r2SCAN meta-GGA gives Ni4Zn [I4/m] an E_f of -0.1 eV per atom. r2SCAN+D3(BJ)-ATM gives a neutral Ti vacancy in TiAlNb2C4 [P-1] (32-atom cell) a D(E) averaged from about 0.4 eV below to about 0.4 eV above EF of 0.249 states/eV per atom. DFT (PBEsol) gives an orthorhombic LaZn₄(100) slab [Cmcm, orthorhombic] (6.2 Å thick layer) a computed Eg of 0.0 eV. HSE06 hybrid DFT predicts that a rhombohedral Ti₃MoC₄(112̄0) slab [R3̄m, rhombohedral] (6.1 Å thick layer) has a D(E) averaged from about 0.2 eV below to about 0.2 eV above EF of 0.316 states/eV per atom. HSE06 hybrid DFT gives a neutral vacant magnesium site (site 1 of 2) in rhombohedral Mg₄Ta₃TiN₈ [R3̄m, rhombohedral] (pure-element reservoirs, 32-atom supercell) (remark: doubtful: it includes the strain energy of another functional's geometry) an energy of formation of 1.7 eV. PET-OMat-S (machine-learned potential) predicts that Mo substituting for W in WN2 [Fd-3m] (1 in 8) has an energy of substitution of 0.4 eV. rMS-RPBEl predicts that a neutral Ba interstitial in Ba3Fe2O5Te [P4/mmm] (33-atom cell, from the pure elements) (remark: not the ground state; doubtful: it includes the strain energy of another functional's geometry) has an energy of formation of 3.0 eV. HSE06 hybrid DFT gives a phosphorus atom occupying a selenium lattice site in trigonal Sn₂PtSe₆ [P3̄1m, trigonal] (1 in every 18 substituted) a computed energy gap between occupied and unoccupied states of 0.608 eV, a M_tot per cell of 1 μB and a max. atomic spin moment ms of 0.354 μB. DFT (PBEsol) gives a monoclinic AcHO₂(100) slab [P2₁/m, monoclinic] (13.0 Å thick layer) an IP of 4.5 eV. DFT (PBEsol) predicts that Sr2Cu [Pnma] has a V/N of 36 Å³/atom. rVV10 predicts that an antimony atom occupying a selenium lattice site (site 8 of 9) in rhombohedral Nb₄MoSSe₉ [R3m, rhombohedral] (dopant: Sb, 3.7%) has an a-axis length of 3.457 angstrom, a c-axis lattice parameter of 96.72 angstrom, an average bond length at the dopant site (3 nearest neighbors) of 2.979 angstrom and an atomic volume change ΔΩ/Ω0 of 0.305 %. rVV10 predicts that orthorhombic NbWV₂S₈ [Pmm2, orthorhombic] has an a-axis length of 3.259 angstrom, a cell parameter along the b axis of 12.19 angstrom and a c-axis lattice parameter of 5.647 angstrom. r2SCAN+SOC predicts that tetragonal AgGa₆Sn [P4/mmm, tetragonal] has a D(E) averaged from about 0.4 eV below to about 0.4 eV above EF of 0.345 states/eV per atom. DFT (PBEsol) predicts that neutral nickel on the manganese site (14-fold site) in tetragonal Mn₄Co₅Ni [P4/mmm, tetragonal] (pure-element reservoirs, 40-atom supercell) has an energy of formation of 0.1 eV. r2SCAN meta-GGA predicts that the (010) surface of GeO2 [Pna21] (7.2 Å film) has a computed Eg of 2.9 eV. When bulk GeO2 (rutile, P42/mnm) is measured, the band gap is 4.68 eV. r2SCAN+SOC predicts that a rhombohedral Y₃C₂(112̄0) slab [R3̄m, rhombohedral] (5.4 Å thick layer) has a vacuum work function of 2.9 eV.